Calculated properties

compound	space group	system	theory	remark	result
(-111) surface of monoclinic ZrO2, hydroxylated with 4.5 bridging OH per nm²	-	reaction O-H* + HfCp(NMe2)3 → O-Hf(C5H5)(NMe2)2* + HNMe2 (first ligand exchange), in-plane supercell area of 1.33 nm²	transition-state theory on HSE06-D3(BJ)//r2SCAN+rVV10	r2SCAN+rVV10 missed its lab check on barriers	log10 k for the surface reaction of the adsorbed reactant (k in s⁻¹, 100 °C) 10.2; log10 k for the surface reaction of the adsorbed reactant (k in s⁻¹, 200 °C) 10.8; log10 k for the surface reaction of the adsorbed reactant (k in s⁻¹, 300 °C) 11.2; log10 k for the surface reaction of the adsorbed reactant (k in s⁻¹, 400 °C) 11.5
interstitial oxygen near the interface between amorphous HfO2 and the underlying amorphous In2O3	-	in a-HfO2 0.0 Å from interface 1, nearest neighbours 1 Hf + 2 O when q = +2, 2 Hf + 1 In when q = -2	HISS	one site in one model; shallow levels aren't counted	most stable defect charge state with the Fermi energy at the amorphous In2O3 valence-band edge 2 e; equilibrium defect charge in the n-type limit, E_F = E_C of amorphous In2O3 -2 e
Si2Cl6 adsorbed at 3.4 acac nm⁻² precoverage on the Si-terminated CoSi2(111) surface	-	1.49 nm² cell, acac: acetylacetonate	optB88-vdW//rev-vdW-DF2	the same calculation in rev-vdW-DF2 missed its lab check on clean surfaces; the surface itself rearranges; the layer rearranges into a lower form than its reference; the layer has a lower arrangement that the search missed	energy of adsorption (negative = exothermic) -0.65 eV
dicobalt hexacarbonyl tert-butylacetylene adsorbed on hydroxylated β-Ga2O3(010), with 5.8 terminal OH and 5.8 bridging OH per nm²	-	molecularly adsorbed at 0.73 per nm²	ωB97M-V//r2SCAN+rVV10	not checked against measurements	adsorption energy, defined as E(adsorbate/surface) − E(surface) − E(free adsorbate) -1.00 eV
heavily C-doped AlN (P6₃mc) at a doping level of 6.7×10²⁰ cm⁻³ (1.39% of Al replaced)	-	neutral dopants in periodic images, cell of undoped host at r2SCAN, C_s, no SOC	LAK on r2SCAN geometries	not checked against measurements; another form is close in energy, and other methods may prefer it; one dopant per cell can't show mixed charge states	number of free carriers each dopant contributes to the host bands 0.00
superlattice of alternating rutile TiO2 and ZrO2 layers in the (100) orientation	-	7/1 cation-layer sequence, zero stress, sp. gr. P2	DFT (PBEsol)	not checked against measurements; the rutile cell can't hold a distortion that may lower it	lowest optical phonon frequency ω(Γ) for the 48-atom cell with no LO-TO correction 56 cm^-1; highest zone-centre optical phonon frequency in the 48-atom cell without LO-TO splitting 800 cm^-1
TiC	Fm-3m	He migration by the interstitial mechanism, at rest He takes a site of C and pushes that atom out	r2SCAN+rVV10 on rescaled r2SCAN geometries	not checked against measurements; reaching this path from the most stable site may cost more	activation barrier for 3D migration neglecting zero-point vibrational energy 1.00 eV; E_m for 3D diffusion (incl. r2SCAN ZPE) 1.04 eV
amorphous In-Zn oxide (In:Zn = 5:1)	-	O atom (neighbours Zn at 2.05 Å (which has 5 O), In at 2.14 Å (5 O), In at 2.17 Å (6 O), In at 2.17 Å (5 O); 3.39 Å from the defect) at an O vacancy (charge +2; the missing O was bonded to 3 In and 1 Zn; nearest metals Zn at 1.3 Å, In at 2.3 Å, In at 2.4 Å, In at 2.9 Å and Zn at 3.2 Å)	HSE06 on r2SCAN geometries	such values missed their lab check; a learned potential made the glass; includes a lasting rearrangement of the glass	¹⁷O C_Q 2.81 MHz; EFG tensor asymmetry 0.63
amorphous ternary oxide containing indium and zinc in a mole ratio of 1 to 3	-	Zn atom (neighbours O at 1.98, 1.99 and 2.08 Å; H at 1.58 Å; nearest metal Zn at 3.00 Å; 1.58 Å from the defect) at an O vacancy holding one H (charge -1; as H on metal; the missing O was bonded to 2 In and 2 Zn; nearest metals Zn at 2.1 Å, In at 2.2 Å, In at 2.3 Å, Zn at 2.8 Å and Zn at 3.0 Å)	HSE06 on r2SCAN geometries	such values missed their lab check; a learned potential made the glass; it may ionize in a larger cell; metals trap two of the electrons, and in HSE06 such forms are almost never as stable as charge +1	nuclear quadrupole coupling constant C_Q of ⁶⁷Zn -25.4 MHz; EFG tensor asymmetry 0.51
amorphous ternary oxide containing gallium and zinc in a mole ratio of 2 to 1	-	Ga atom (with a share of the trapped electrons; neighbours O at 1.89, 1.91 and 1.92 Å; nearest metal Ga at 2.55 Å; 1.58 Å from the defect) at an O vacancy holding one H (charge -1; as H on metal; the missing O was bonded to 3 Ga; nearest metals Ga at 1.6 Å, Ga at 1.7 Å, Ga at 2.2 Å, Zn at 3.3 Å and Ga at 3.5 Å)	HSE06 on r2SCAN geometries	such values missed their lab check; a learned potential made the glass; metals trap two of the electrons	gallium-71 quadrupolar coupling C_Q -21.7 MHz; EFG tensor asymmetry 0.41
adsorbed HCHO on Si/Ti-terminated Ti5Si3(0001)	-	-	detailed balance with unit sticking on RPBE//rev-vdW-DF2	the same calculation in rev-vdW-DF2 missed its lab check on binding energies; the program warned about an electronic state	common logarithm of the desorption rate coefficient k_des in s⁻¹ at 200 °C -5.8; common logarithm of the desorption rate coefficient k_des in s⁻¹ at 300 °C -1.8; common logarithm of the desorption rate coefficient k_des in s⁻¹ at 400 °C 0.9
Ir(111), with a quarter layer of O in fcc hollows (2×2)	-	C atom (in C3CoNO4; bonded to O and Co, and to Ir of the surface) of reacted Co(CO)3(NO) (split into C2CoNO3 (on Ir) and CO (on Ir and O)), coverage 0.98 per nm²	r2SCAN ΔSCF on r2SCAN+rVV10 geometries	not checked against measurements; other products may be lower	C 1s BE shift (adsorbate-free surface WF added, ref. C bound to O and Co in Co(CO)3(NO) gas) -2.54 eV; initial-state part of the C 1s shift (relative to C bonded to O and Co in gaseous Co(CO)3(NO), after adding the adsorbate-free surface's work function) 0.47 eV; final-state (screening) part of the C 1s shift (relative to C bonded to O and Co in gaseous Co(CO)3(NO), after adding the adsorbate-free surface's work function) -3.01 eV
amorphous ternary oxide containing indium and zinc in a mole ratio of 1 to 1	-	In atom (bonded to 5 O at 2.09 to 2.32 Å), non-defective cell, melt-quench realization 5	r2SCAN meta-GGA	such values missed their lab check, which had only other elements; a learned potential made the glass	¹¹⁵In C_Q -203 MHz; EFG tensor asymmetry 0.81
vacancy-compensated In-doped Pca2₁ HfO2, In on 6.25% of cation sites and vacancies on 1.56% of O sites	-	in-plane cell vectors of the polar phase's (111) plane scaled by +2% biaxial strain, own orientation of lowest energy, one special quasi-random Hf30In2O63 cell	HSE06 on r2SCAN+rVV10 geometries	not checked against measurements	computed band-gap energy (counting any defect levels) 5.11 eV
amorphous indium gallium zinc oxide with an atomic ratio of In:Ga:Zn = 5:1:6	-	Zn atom (bonded to 4 O at 1.93 to 1.99 Å), non-defective cell, melt-quench realization 6	r2SCAN meta-GGA	such values missed their lab check; a learned potential made the glass	nuclear quadrupole coupling constant C_Q of ⁶⁷Zn 26.3 MHz; EFG tensor asymmetry 0.38
first TS of aqueous Si–N bond scission in the silicon nitride cluster model Si(NH2)2(OH)–NHSiH3 by the F⁻ anion	-	6 further explicit waters, etchant at 1 mol/L, associative path; at this point: Si-F forms	ωB97M-V/SMD//B3LYP-D4	-	Wiberg index of the scissile Si–N bond to the leaving group 0.75; IAO partial charge of the central Si 1.77 e; IAO charge on the leaving N -1.18 e; Wiberg bond index of the forming Si–F bond 0.22
reactant complex of the gas-phase abstraction Al(CH3CH(CH3)O)(CH3)2 + F → Al(CH3CH(CH3)O)(CH2)(CH3) + HF	-	spin multiplicity 2	ωB97X-D3(BJ)	-	relative entropy at 298 K and 1 bar (vs. separated reactants) -125.0 J/(mol K); d(Al–F) of the additional bond between the reactants 1.67 Å; Al–F Mayer BO (additional inter-reactant bond) 1.03; overall charge on the first reactant's atoms by Hirshfeld (stockholder) partitioning 0.32 e; spin density summed over the first reactant's atoms 0.98
amorphous In-Ga-Zn oxide (In:Ga:Zn = 2:1:3)	-	In atom (neighbours O at 2.09, 2.13, 2.22, 2.26 and 2.33 Å; H at 1.92 Å; nearest metal Zn at 2.92 Å; 1.92 Å from the defect) at interstitial H (charge -1; as H on metal; nearest metals In at 1.9 Å, In at 2.0 Å, In at 3.0 Å, Zn at 3.5 Å and Zn at 3.6 Å)	LAK on r2SCAN geometries	such values missed their lab check, which had only other elements; a learned potential made the glass; usually not the lowest form at this charge; includes a lasting rearrangement of the glass	¹¹⁵In C_Q 118 MHz; EFG tensor asymmetry 0.85
amorphous In-Zn oxide (In:Zn = 1:2)	-	O atom (neighbours Zn at 1.94 Å (which has 4 O), Zn at 2.03 Å (3 O), In at 2.11 Å (5 O), Zn at 2.22 Å (5 O); 3.25 Å from the defect) at an O vacancy (charge 0; the missing O was bonded to 3 In and 2 Zn; nearest metals Zn at 1.6 Å, In at 1.9 Å, In at 2.4 Å, Zn at 2.4 Å and In at 2.7 Å), 1 eV broadening, energy scale calibrated to ZnO's measured peak	r2SCAN with a full core hole	not checked against measurements; a learned potential made the glass; includes a lasting rearrangement of the glass	peak absorption cross section at the oxygen K edge (1st peak out of 2) 0.96 Mb; O K-edge absorption cross section at the 2nd of 2 peaks 0.65 Mb
breakup of surface-bound HCOOH into adsorbed HCO and OH fragments on the (0001) face of ruthenium already carrying 5.9 CH3 per square nanometer	-	in-plane cell area 1.02 nm²	harmonic transition-state theory on rev-vdW-DF2	this method missed its lab check on clean surfaces' barriers	log10 of the forward rate constant in s⁻¹ at 200 °C 9.4; log10 of the forward rate constant in s⁻¹ at 300 °C 9.9; log10 of the forward rate constant in s⁻¹ at 400 °C 10.3
BP (F-43m) with C on 1.56% of the B sites (6.7×10²⁰ cm⁻³)	-	periodic array of neutral dopants, at the undoped r2SCAN lattice, no spin-orbit coupling	r2SCAN meta-GGA	not checked against measurements	spectral weight of the band crossing E_F after unfolding 65 %; site-projected band weight on C (Fermi surface) 6.6 %; host band weight on the substitution site before doping (at the Fermi surface) 0.6 %
slab of Pca2_1 Hf0.5Zr0.5O2(111) in contact on both sides with the (111) surface of short-circuited rhodium electrodes	-	10-cation-plane slab with ordered cations, fcc Rh epitaxially strained to the slab, atomically abrupt contacts, no domain walls, zero of polarization at cubic fluorite	PBEsol on r2SCAN+rVV10 geometries	the same calculation in r2SCAN+rVV10 missed its lab check; includes any change in the interface's bonding	change in electron barrier height on polarisation reversal (pointing away from the electrode minus towards it) -0.09 eV
non-crystalline Si2N2O	-	reaction Si-N + CH3OH → Si-OCH3 + H-N of one molecule with one Si-N bond, for the bond with the lowest-energy transition state found	r2SCAN on r2SCAN+rVV10 geometries	barely checked against measurements; a learned potential made the glass; probably about 0.2 eV too low, to judge by coupled cluster on molecules; the attacked bond doesn't fully break; includes the molecule's move from another atom, where it may react more easily	E_act with respect to the molecule's most favorable state next to the bond 1.05 eV
Cl_O in amorphous In-Ga-Zn-O (In:Ga:Zn = 1:1:2)	-	averaged across sites	HISS	a learned potential made the glass; not checked against measurements; some of its traps are shallow in r2SCAN, and may ionise in a larger cell	E_CBM - E(+1/-1) -0.68 eV